Simulation summary

[r2SCAN with spin-orbit coupling] tetragonal LiKTe in P4/nmm: r2SCAN spin splitting at the conduction band minimum = 0.000 meV, r2SCAN spin splitting at the valence band maximum = 0.000 meV, energy separation between the valence-band maximum and the split-off band in r2SCAN = 0.755 eV, r2SCAN k-linear spin-splitting coefficient at the CBM = 0.00 eV Å, coefficient of the k-linear term in the valence-band-edge spin splitting calculated with r2SCAN = 0.00 eV Å
[PBEsol, Reuss's bound at 300 K] Zr5PdBi3 in P63/mcm: Reuss-averaged bulk modulus at 300 K (PBEsol) = 110.7 GPa